Simulation summary

At the DFT-PBEsol level, tetragonal ordered Ge₀.₃₇₅Si₀.₆₂₅ (P4̄m2, no. 115) shows a computed E_g of 0.4 eV.
According to M08-SO, rhombohedral ZnGaAsS (R3m, no. 160) has a computed E_g of 3.4 eV.
According to DFT (LDA), monoclinic KC₂O₂ (C2/m, no. 12) (same cell size and shape as RbC₂O₂) (remark: doubtful: it relaxed to a cell whose proportions differ from the given one's by over 8%) has a computed E_g of 2.6 eV.
At the r2SCAN+D4 level, rhombohedral Cd₃ZnSTe₃ (R3m, no. 160) shows a computed E_g of 0.7 eV.
Experiment gives C (phase not stated) a band gap of 5.33 eV (insulating carbon (diamond)). According to hybrid DFT (HSE06), lonsdaleite (C) (P63/mmc) has a computed E_g of 4.6 eV.
According to HSEsol+SOC, CaGeF6 (R-3) has a computed E_g of 9.0 eV.
According to hybrid DFT (HSE06), orthorhombic Al₅PAs₂Sb₂ (Imm2, no. 44) has a computed E_g of 1.6 eV.
According to r2SCAN+SOC, rhombohedral LaAgNiZn (R3m, no. 160) has a computed E_g of 0.0 eV.
According to hybrid DFT (HSE06), orthorhombic V₂TaSn (Cmcm, no. 63) (-2.25% biaxial strain parallel to (001), zero out-of-plane strain) has a computed E_g of 0.0 eV.
According to HISS+SOC, monoclinic HfWTi₂Si₄ (Pm, no. 6) has a computed E_g of 0.0 eV.
According to r2SCAN+D3(BJ), tetragonal MgCuO₂ (P4/mmm, no. 123) has a computed E_g of 0.0 eV.
At the hybrid DFT (HSE06) level, trigonal SrAl₂Ge₂O₈ (P3̄, no. 147) shows a computed E_g of 5.7 eV.
At the DFT (r2SCAN) level, orthorhombic Ba₂ScO₃ (Immm, no. 71) (uniaxial strain ∥ [001]: +0.75%) shows a computed E_g of 0.0 eV.
At the hybrid DFT (HSE06) level, tetragonal ordered Ga₀.₂Al₀.₈As (I4̄m2, no. 119) shows a computed E_g of 2.1 eV.
According to hybrid DFT (HSE06), orthorhombic TaWCoRu₅ (Immm, no. 71) has a computed E_g of 0.0 eV.
According to hybrid DFT (HSE06), monoclinic BaAg₂SiS₂Te₂ (C2, no. 5) has a computed E_g of 1.7 eV.
According to DFT (r2SCAN), ZrRuRhGa (F-43m) (+3.38% shear strain between [110] and [001]) has a computed E_g of 0.0 eV.
According to HLE17, rhombohedral GaBP₂ (R3m, no. 160) (+1.5% biaxial strain parallel to (101̄0), zero out-of-plane strain) has a computed E_g of 1.3 eV.
According to HISS, rhombohedral Sc₄Au₃In (R3̄m, no. 166) (at a pressure of 3 GPa) has a computed E_g of 0.0 eV.
At the DFT (LDA) level, tetragonal Ag₂ZnSnTe₄ (I4̄, no. 82) (remark: doubtful: the gap is so narrow that the bands may be crossed or inverted) shows a computed E_g of 0.0 eV.
In experiments on CaTa2O6 (phase not stated), the band gap is 4.0 eV. At the hybrid DFT (HSE06) level, tetragonal CaTa₂O₆ (calcium metatantalate) (P4/mmm, no. 123) shows a computed E_g of 3.5 eV.
According to DFT (LDA), tetragonal Y₂AsN (P4/mmm, no. 123) (at a pressure of 2.5 GPa) has a computed E_g of 0.0 eV.
At the PBEsol+DMFT level, CdNiC2O6 (R-3) (-2% biaxial strain in the (0001) plane) shows a computed E_g of 4.7 eV.
At the rVV10 level, trigonal TiTaSnSe₆ (P3m1, no. 156) shows a computed E_g of 0.0 eV.
At the hybrid DFT (HSE06) level, tetragonal NbRhCo₂ (P4/mmm, no. 123) shows a computed E_g of 0.0 eV.
According to DFT-PBEsol, tetragonal CaCdSi₂N₄ (I4̄, no. 82) (same cell size and shape as CaZnSi₂N₄) has a computed E_g of 2.7 eV.
In the lab, InGaO3 (β-Ga2O3 type, C2/m) shows a band gap of 3.3 eV (approximate). According to DD-r2SCANH, hexagonal InGaO3 (P63/mmc) has a computed E_g of 4.4 eV.
According to HSE06+D3(BJ), trigonal TiPt₂Se₆ (P3̄m1, no. 164) (at a pressure of 6 GPa) has a computed E_g of 0.0 eV.
At the PBEsol+D3(BJ)+SOC level, Ga4NP3 (Pmm2) shows a computed E_g of 0.0 eV.
According to DD-RSH-CAM, tetragonal Cs₂Ca₂AsSb (P4mm, no. 99) has a computed E_g of 2.6 eV.
According to M06-HF, orthorhombic MgSnPBi (I2₁2₁2₁, no. 24) has a computed E_g of 4.2 eV.
At the HSE12 level, orthorhombic WPt₂ (Immm, no. 71) ((001) in-plane biaxial strain of +3%) shows a computed E_g of 0.0 eV.